Q: What does transition-state theory on optB88-vdW//r2SCAN+rVV10 give for the reaction O-[C3H9Si]* + ZnEt2 → O-ZnEt* + [C3H9Si]Et (ZnEt2 = diethylzinc) at a full inhibitor layer of (dimethylamino)trimethylsilane (bound by SiMe3(NMe2) + H* → SiC3H9* + C2H7N; 2.7 per nm²), less one molecule per cell, on amorphous Al₂O₃ with 7.2 OH/nm² (1.11 nm² cell, gas at 10 Pa) (remark: not checked against measurements; one patch of a glass that a learned potential made; the slab has a lower form; with estimated vibrations)?
A: The log10 k_fwd (k_fwd in s⁻¹, adsorbed reactant) at 250 °C is -10.8.

Task: estimate the transition-state theory on rev-vdW-DF2//r2SCAN+rVV10 result for the reaction O-H* + RuO4 → O-RuO3(OH)* on amorphous InGaZnO₄ with 6.9 OH/nm² (1.16 nm² cell, gas at 10 Pa) (remark: this method missed its lab check on sticking probabilities; one patch of a glass that a learned potential made; the slab has a lower form; with estimated vibrations).
Answer: log10 k_fwd (k_fwd in s⁻¹, adsorbed reactant) at 250 °C 2.7

Task: estimate the transition-state theory on HSE06-D3(BJ)//r2SCAN+rVV10 result for the reaction Ge-H* + PH2(tBu) → Ge-tBu* + PH3 (PH2(tBu) = (tert-butyl)phosphine) on H-capped germanium (100)-(2×1) surface, one H on each atom of the dimers (1.28 nm² cell, gas at 10 Pa) (remark: r2SCAN+rVV10 missed its lab check on sticking probabilities; from a constrained structure, not a true saddle; with estimated vibrations).
Answer: log10 k_fwd (k_fwd in s⁻¹, adsorbed reactant) at 250 °C -8.0

Q: What does transition-state theory on rev-vdW-DF2//r2SCAN+rVV10 give for the reaction [C4H10O3Si]H* + HfCl4 → [C4H10O3Si]HfCl3* + HCl at a full inhibitor layer of butyltrihydroxysilane (bound by Si(nBu)(OH)3 + OH* → SiC4H11O3* + H2O; 4.2 per nm²), less one molecule per cell, on amorphous HfO2 with 6.7 OH per nm² (1.19 nm² cell, gas at 10 Pa) (remark: not checked against measurements; an unconfirmed saddle; one patch of a glass that a learned potential made; the reference layer relaxed to a lower form; with estimated vibrations)?
A: The log10 k_fwd (k_fwd in s⁻¹, adsorbed reactant) at 250 °C is 2.0.

Q: What does transition-state theory on optB88-vdW//r2SCAN+rVV10 give for the reaction Mo(cht)(CO)3 → C10H7MoO3* + H* (by C-H scission, on the surface's metal atoms; Mo(cht)(CO)3 = tricarbonyl(cycloheptatriene)molybdenum) at a full inhibitor layer of acetylacetone (enol) (bound by Hacac → C5H7O2* + ½ H2; 3.4 per nm²) on clean TiN (100) facet (1.78 nm² cell, gas at 10 Pa) (remark: not checked against measurements; from a constrained structure, not a true saddle; its electronic state is in doubt; with estimated vibrations)?
A: The log10 k_fwd (k_fwd in s⁻¹, adsorbed reactant) at 250 °C is -36.9.

Q: What does transition-state theory on optB88-vdW//r2SCAN+rVV10 give for the reaction O-H* + Hf(NMe2)4 → O-Hf(NMe2)3* + HNMe2 (Hf(NMe2)4 = tetrakis(dimethylamido)hafnium) at a full inhibitor layer of (dimethylamino)trimethylsilane (bound by SiMe3(NMe2) + H* → SiC3H9* + C2H7N; 2.5 per nm²) on a-Si₂N₂O with NH₂, OH and NH surface densities of 1.7, 3.4 and 3.4 nm⁻² (1.18 nm² cell, gas at 10 Pa) (remark: not checked against measurements; from a constrained structure, not a true saddle; its edge-sharing tetrahedra may be unusually reactive; one patch of a glass that a learned potential made; the slab has a lower form; with estimated vibrations)?
A: The log10 k_fwd (k_fwd in s⁻¹, adsorbed reactant) at 250 °C is -36.2.

Task: estimate the transition-state theory on optB88-vdW//r2SCAN+rVV10 result for the reaction Hf(NMe2)4 → C8H23HfN4* + H* (by C-H scission; Hf(NMe2)4 = tetrakis(dimethylamido)hafnium) at a full inhibitor layer of butylphosphonic acid (bound by BuPO3H2 → PC4H10O3* + ½ H2; 5.4 per nm²) on bare Co(0001) (1.47 nm² cell, gas at 10 Pa) (remark: not checked against measurements; a surface atom is drawn up, over an unknown barrier; from a constrained structure, not a true saddle; with estimated vibrations).
Answer: log10 k_fwd (k_fwd in s⁻¹, adsorbed reactant) at 250 °C -54.0

Q: What does transition-state theory on HSE06-D3(BJ)//r2SCAN+rVV10 give for the reaction C5H13O2Si* + H2 → C5H14O2Si + H* at a full inhibitor layer of trimethoxy(propyl)silane (bound by Si(nPr)(OMe)3 + H* → SiC5H13O2* + CH4O; 2.0 per nm²) on amorphous WO₃ slab with a surface OH density of 4.1 per nm², modeling the native oxide on tungsten (1.46 nm² cell, gas at 10 Pa) (remark: r2SCAN+rVV10 missed its lab check on layers' densities and losses; one patch of a glass that a learned potential made; the saddle covers only part of the step; with estimated vibrations)?
A: The log10 k_fwd (k_fwd in s⁻¹, adsorbed reactant) at 250 °C is -13.3.